Simulation summary

compound & case & theory & remark & change in the electron barrier on polarization switching (pointing away from the electrode minus toward it) [eV] \\
\hline
FE BaTiO3 (tetragonal, P4mm, (001) orientation) between the Ir-terminated faces of two IrAl(001) electrodes shorted together & 17 cation planes thick, ending in BaO, CsCl-type IrAl strained to fit the film, abrupt single-domain model & RPBE on r2SCAN+rVV10 geometries & the same calculation in r2SCAN+rVV10 missed its lab check; the electrode is strained by up to 6.2%; carriers spilled into the film in r2SCAN+rVV10, so barriers and fields reflect a pinned band edge, not the interface; includes any change in the interface's bonding & -0.88 \\
FE BaTiO3 (tetragonal, P4mm, (001) orientation) between the Ni-terminated faces of two NiAl(001) electrodes shorted together & 17 cation planes thick, ending in TiO2, CsCl-type NiAl strained to fit the film, abrupt single-domain model & LDA on r2SCAN+rVV10 geometries & the same calculation in r2SCAN+rVV10 missed its lab check; carriers spilled into the film in r2SCAN+rVV10, so barriers and fields reflect a pinned band edge, not the interface; includes any change in the interface's bonding & 0.30 \\
a shorted capacitor of tetragonal (P4mm) BaTiO3 (001) between SrO-ended SrVO3(001) electrodes & 17 cation planes thick, ending in TiO2, cubic perovskite SrVO3 strained to fit the film, abrupt single-domain model & LDA on r2SCAN+rVV10 geometries & the same calculation in r2SCAN+rVV10 missed its lab check; sensitive to spin; carriers spilled into the film in r2SCAN+rVV10, so barriers and fields reflect a pinned band edge, not the interface; includes any change in the interface's bonding & 0.52 \\
zero-bias MIM junction of FE Hf0.5Zr0.5O2(001) (Pca2_1) with Mo(110) on both sides & 8 cation planes thick, ordered alloy, bcc Mo strained to fit the film, abrupt single-domain model, polarization counted from cubic fluorite, with 1/2 O added for each outermost cation at its top interface, at the bottom electrode & TASK on r2SCAN+rVV10 geometries & the same calculation in r2SCAN+rVV10 missed its lab check; includes any change in the interface's bonding & 0.20 \\